Computed values

Compound	Symmetry	Functional	Formation enthalpy [eV per atom]
La6As3PSe2	C2/m	MACE-MPA-0 (machine-learned potential)	-1.78